compound	symmetry	system	functional	average nearest-neighbor distance around V (CN = 6) [Å]
VMoP2	Pmm2	3/3 SL	r2SCAN meta-GGA	2.398
Nb3VSe10	P1	-	DFT (PBEsol)	2.452